Computed values

vacuum-separated HfO$_2$ (101) slab containing 8 cation planes and constructed from the non-centrosymmetric orthorhombic structure (space group Pca2_1), top and bottom surfaces each with 5 adsorbed H$_2$O per 36 Å² cell, polar direction c by r2SCAN+rVV10 (remark: not checked against measurements; it may have no barrier to the lower form; only metastable) => mean Bader charge of H2O bound to no cations (at the polarization's negative face) 0.01 e, avg. H$_2$O–cation bond length (H$_2$O bound to 1 cation, negative polar face) 2.21 Å, average Bader charge of H$_2$O coordinated to 1 cation on the negatively polarized surface -0.02 e
free-standing (100) slab of tetragonal (P42/nmc) Hf$_{0.5}$Zr$_{0.5}$O$_2$ with 8 cation layers, indices based on a 3.6 × 3.6 × 5.2 Å unit cell, layered Hf/Zr ordering, 5 adsorbed H$_2$O per face, 37 Å² surface cell by r2SCAN+rVV10 (remark: not checked against measurements; some molecules are loosely bound and turn easily; sensitive to the arrangement of H) => mean Bader charge of H2O bound to no cations (at the face with the lower vacuum level) 0.00 e, average bond length d of H$_2$O with 1 cation neighbor on the lower-vacuum-level side 2.28 Å, ⟨q$_{Bader}$⟩ for H$_2$O coordinated by 1 cation on the lower-E$_{vac}$ surface 0.01 e
a free-standing (011) film of 8 cation layers cut from polar orthorhombic (Pca21) ZrO2, polar axis c, with 3 H2O taken up on each face and 1 × (H⁺ taken off on the positive face and H⁺ added on the negative face) per 38 Å² cell by r2SCAN+rVV10 (remark: not checked against measurements) => mean Bader charge of H2O bound to no cations (at the polarization's negative face) 0.00 e, avg. H$_2$O–cation bond length (H$_2$O bound to 1 cation, negative polar face) 2.28 Å, average Bader charge of H$_2$O coordinated to 1 cation on the negatively polarized surface 0.01 e